Crystal, Functional, Work of separation [J/m²], Minimum atom–atom distance between film and substrate [Å], Interface dipole Δ [eV]
Fm-3m BaF2(111)/C2/m As2Te3(001) interface, r2SCAN+rVV10, 0.249, 2.95, -0.256